{"compound": "trigonal RaCaPd₂O₆", "space_group": "P3m1", "method": "PBEsol", "V/N [Å³ per atom]": 15}